According to DFT (LDA), the (10-10) surface of Hf3Ir2CuAl3 in P-62m (18.6 Å film) has a density of states N(E) averaged over approximately EF ± 0.2 eV of 0.511 states/eV per atom. At the DFT-HSE06 level, a Sc5RhAu4(1 1 0) slab in P4/mmm (thickness t = 7.0 Å) shows a density of states N(E) averaged over approximately EF ± 0.2 eV of 0.561 states/eV per atom. According to DFT-PBEsol, a BaAuIn2Ge(1 0 0) slab in I4mm (thickness t = 4.7 Å) has a density of states N(E) averaged over approximately EF ± 0.2 eV of 0.527 states/eV per atom. At the DFT-PBEsol level, Fe2PdAl2B2 in Cmmm shows a density of states N(E) averaged over approximately EF ± 0.2 eV of 0.447 states/eV per atom, a spin polarization near the Fermi level of -0.30 %, a GH of 96.86 GPa, a Young's modulus (Voigt–Reuss–Hill average) of 248.9 GPa, a largest on-site spin moment of 0.996 Bohr magnetons and a Poisson's ratio (Hill) of 0.285. According to DFT-PBEsol, a Ti2NbC2N(1 0 0) slab in I4mm (thickness t = 9.2 Å) has a density of states N(E) averaged over approximately EF ± 0.2 eV of 0.399 states/eV per atom. At the DFT-r2SCAN level, a BaCoRhGe2(1 0 0) slab in I-4m2 (thickness t = 6.1 Å) shows a density of states N(E) averaged over approximately EF ± 0.2 eV of 0.471 states/eV per atom. At the DFT-PBEsol level, a Sc3AgIn2(10-10) slab in P-3m1 (thickness t = 12.8 Å) shows a density of states N(E) averaged over approximately EF ± 0.2 eV of 0.972 states/eV per atom. According to DFT-PBEsol, a FePd5Cu6(0 0 1) slab in Immm (thickness t = 17.2 Å) has a density of states N(E) averaged over approximately EF ± 0.2 eV of 0.651 states/eV per atom, a spin polarization near the Fermi level of -39.56 % and a largest on-site spin moment of 3.160 Bohr magnetons. At the HSE12s level, a LaHfAu2Ga2(11-20) slab in P-6m2 (thickness t = 8.9 Å) shows a density of states N(E) averaged over approximately EF ± 0.2 eV of 0.642 states/eV per atom. At the DFT-r2SCAN level, the (100) surface of FePt2Ni6 in C2/m (7.7 Å film) shows a density of states N(E) averaged over approximately EF ± 0.2 eV of 0.910 states/eV per atom, a spin polarization near the Fermi level of -67.95 % and a largest on-site spin moment of 3.193 Bohr magnetons. According to DFT-r2SCAN, a Ta2PdAl3(10-10) slab in P63/mmc (thickness t = 13.4 Å) has a density of states N(E) averaged over approximately EF ± 0.2 eV of 0.533 states/eV per atom. At the r2SCAN+rVV10 level, a ScHf2NiCu2Al3(0 1 0) slab in Amm2 (thickness t = 22.3 Å) shows a density of states N(E) averaged over approximately EF ± 0.2 eV of 0.593 states/eV per atom.